formula & symmetry & case & theory & remark & result \\
\hline
anatase TiO2 (I41/amd) with Cl on 0.781% of the O sites (4.6×10²⁰ cm⁻³) & - & periodic array of neutral dopants, at the undoped r2SCAN lattice, site symmetry m, no spin-orbit coupling & LAK on r2SCAN geometries & the same calculation in HSE06 missed its lab check; another form is close in energy, and other methods may prefer it & Fermi energy measured from the top of the valence band 2.989 eV; optical effective mass of electrons m*$_{opt}$ 0.831 m₀; unscreened plasma frequency 0.871 eV \\
surface decomposition of CH$_3$CH$_2$CH$_3$* to CH$_3$CH$_2$CH$_2$* + H* on the Al termination of NiAl(100) & - & - & rev-vdW-DF2 & not checked against measurements & reaction energy E$_{rxn}$, non-interacting separate adsorbates -0.60 eV \\
4H-SiC & P63mc & Al on Si's site next to Si on C's site, on the quasi-cubic site of C and the quasi-cubic site of Si, net spin 1 μB at charge 0 and 0 μB at charge -1 & r2SCAN & the pair isn't bound at some charges; such values missed their lab check & reorganisation energy λ for q = 0, starting at the q = -1 equilibrium geometry 0.38 eV; S (q = 0, from the q = -1 geometry) 6.8; effective phonon frequency ħΩ for charge state 0 in the 0/-1 configuration coordinate diagram 47 meV; reorganisation energy λ for q = -1, starting at the q = 0 equilibrium geometry 0.41 eV; S (q = -1, from the q = 0 geometry) 6.8; effective phonon frequency ħΩ for charge state -1 in the 0/-1 configuration coordinate diagram 54 meV \\
interstitial H in the SiO$_2$/Ge(001) interface region & - & 0.4 Å into the amorphous SiO2 from interface 2, bonded to 1 O at charge +1, bonded to 1 O at charge -1 & HISS & one site in one model; shallow levels aren't counted; includes a wider rearrangement of the stack; its rebonding leaves an atom further out short of a bond; the H stays a proton, with its electrons on the stack's own atoms; its depth differs with its charge & stable charge state at the Ge VBM 1 e; stable charge state at the Ge CBM -1 e \\
GaAs (F-43m) with Hf on 1.56% of the Ga sites (3.4×10²⁰ cm⁻³) & - & periodic array of neutral dopants, at the undoped r2SCAN lattice & r2SCAN & not checked against measurements; dopant states pin the Fermi level, so the carrier count is an estimate & spin–orbit coupling (SOC) contribution to the Fermi level position above the conduction band bottom for rigid-band filling of the pure host to the same electron density 0.003 eV \\
perovskite-phase BaZrO$_3$ with 1 zirconium substituted for barium and 1 barium vacancy for every 8 formula units & - & lowest arrangement found, stress-free, space group Pmm2 & r2SCAN+rVV10 & not checked against measurements & fraction of O character at the top of the valence band 0.99; Zr character of the CBM 0.87; O character of the CBM 0.12 \\
interstitial H in the Si$_3$N$_4$/Si(111) interface region & - & 0.1 Å into the amorphous Si3N4 from interface 2, bonded to 1 N at charge +1, bonded to 1 Si at charge -1 & TASK & one site in one model; shallow levels aren't counted & stable charge state at the Si VBM 1 e; stable charge state at the Si CBM -1 e \\
m-HfO$_2$ & - & interstitial Li adjacent to a N-on-O substitution, charge +1, spin 1/2, on the O site with 3 Hf at a mean 2.08 Å, about C1 symmetry, nucleus: N with 1 Li at 2.11 Å and 3 Hf at 2.14 to 2.22 Å, part of the defect and with the most spin & PBEsol on HSE06 geometries & this charge is never the stable one & isotropic part of the nitrogen-14 hyperfine tensor 15.1 MHz; ¹⁴N anisotropic hyperfine constant b (A∥ = a + 2b) 32.8 MHz; ¹⁴N quadrupole coupling constant e²qQ/h 5.87 MHz; atomic spin population (Voronoi partitioning) 0.757 electrons \\
elementary step AlBr$_2$Cl* → AlBr$_2$* + Cl* on D0₂₃-type ZrAl$_3$(110) with Al termination & - & - & r2SCAN+rVV10//rev-vdW-DF2 & the same calculation in rev-vdW-DF2 missed its lab check & forward barrier E$_a$,fwd, referenced to the adsorbed reactant 0.11 eV; transition-state energy referenced to the vapor-phase reactant -2.28 eV \\
rock salt GaN with Mg on 25% of the cation sites and Ge on 25% of the cation sites & - & stress-free, one quasi-random Ga24Mg12Ge12N48 cell & r2SCAN & the same calculation in r2SCAN+rVV10 missed its lab check & energy difference from the wurtzite phase, E − E$_{wurtzite}$ 607.6 meV per formula unit \\
non-polar orthorhombic (Pbcn) HfO2 with Cr on 12.5% of the cation sites and compensating vacancies on 3.12% of the O sites & - & stress-free, one quasi-random Hf28Cr4O62 cell & PBEsol & not checked against measurements & pseudocubic short-axis length 4.894 Å; intermediate edge length of the pseudocubic cell 5.172 Å; pseudocubic long-axis length 5.630 Å \\
tetragonal ZrSiO$_4$ & I4$_1$/amd, no. 141 & La-on-Zr substitution, charge 0, spin 1/2, about C1 symmetry, nucleus: O with 1 Si at 1.66 Å and 2 Zr at 2.21 to 2.30 Å, 2.27 Å from the atom with the most spin & r2SCAN on HSE06 geometries & the defect's images may have set the spin's place; the sign means little, as η is near 1 & oxygen-17 quadrupole coupling constant (QCC) 3.79 MHz \\